DFT results

Task: estimate the r²SCAN result for La2Y3LiS8 [P1, No. 1].
Answer: mean electronic dielectric constant ε∞ 6.966 and isotropically averaged refractive index n(λ → ∞) 2.639

Task: estimate the r2SCAN+D3(BJ)-ATM result for ScAl4P3Se3 [Pmm2, No. 25] (remark: doubtful).
Answer: mean electronic dielectric constant ε∞ 6.599 and isotropically averaged refractive index n(λ → ∞) 2.569

Q: What does r²SCAN give for BaTiNb2O8 [P-3m1, No. 164] (+1.5% uniaxial strain along [11-20])?
A: The mean electronic dielectric constant ε∞ is 3.875 and the isotropically averaged refractive index n(λ → ∞) is 1.968.

Task: estimate the GGA-PBEsol result for In3Ga2AlP6 [P-4m2, No. 115] (remark: doubtful).
Answer: mean electronic dielectric constant ε∞ 10.57, mean phonon thermal conductivity κph at a temperature of 300 K 35.61 W/(m·K), κL perpendicular to c at 300 K 40.51 W/(m·K), c-axis lattice thermal conductivity at 300 K 25.82 W/(m·K), mean κ_lat of the monoisotopic crystal at T = 300 K 36.19 W/(m·K) and isotropically averaged refractive index n(λ → ∞) 3.252

Task: estimate the GGA-PBEsol result for Cu2ZnCdV2O8 [C2/m].
Answer: mean electronic dielectric constant ε∞ 6.706 and isotropically averaged refractive index n(λ → ∞) 2.590

Task: estimate the LDA result for GeN [Pnnm, No. 58] (remark: doubtful).
Answer: mean electronic dielectric constant ε∞ 6.779 and isotropically averaged refractive index n(λ → ∞) 2.604

Q: What does GGA-PBEsol give for ordered BaAl1.5Ga0.5Te4 [P-42m, No. 111] (remark: doubtful)?
A: The mean electronic dielectric constant ε∞ is 7.781 and the isotropically averaged refractive index n(λ → ∞) is 2.789.

Task: estimate the GGA-PBEsol result for ordered BaAs0.25P2.75 [P1, No. 1].
Answer: mean electronic dielectric constant ε∞ 11.13 and isotropically averaged refractive index n(λ → ∞) 3.336

Q: What does r²SCAN give for Li6Br2I3Cl [P1]?
A: The mean electronic dielectric constant ε∞ is 2.855 and the isotropically averaged refractive index n(λ → ∞) is 1.690.

Q: What does r2SCAN+D3(BJ)-ATM give for ordered Cs0.5Rb0.5SnBr3 [R32, No. 155] (remark: doubtful)?
A: The mean electronic dielectric constant ε∞ is 5.458 and the isotropically averaged refractive index n(λ → ∞) is 2.336.

Q: What does GGA-PBEsol give for K2Pb2S3 [C2/m]?
A: The mean electronic dielectric constant ε∞ is 6.265 and the isotropically averaged refractive index n(λ → ∞) is 2.503.

Task: estimate the N12 result for SrPtO3 [Cmcm, No. 63] (remark: doubtful).
Answer: mean electronic dielectric constant ε∞ 7.278 and isotropically averaged refractive index n(λ → ∞) 2.698

Q: What does GAM give for AgIrS2 [P-3m1, No. 164] (on the lattice of NaIrS2) (remark: doubtful)?
A: The mean electronic dielectric constant ε∞ is 14.59 and the isotropically averaged refractive index n(λ → ∞) is 3.820.

Q: What does r²SCAN give for KLi2SbSe2S2 [Fmm2, No. 42]?
A: The mean electronic dielectric constant ε∞ is 4.476 and the isotropically averaged refractive index n(λ → ∞) is 2.116.

Q: What does GGA-PBEsol give for Rh2SbAsSe2 [P2_1, No. 4] (remark: doubtful)?
A: The mean electronic dielectric constant ε∞ is 22.43 and the isotropically averaged refractive index n(λ → ∞) is 4.736.

Q: What does r²SCAN give for SrLa2F8 [C2/m, No. 12]?
A: The mean electronic dielectric constant ε∞ is 2.478 and the isotropically averaged refractive index n(λ → ∞) is 1.574.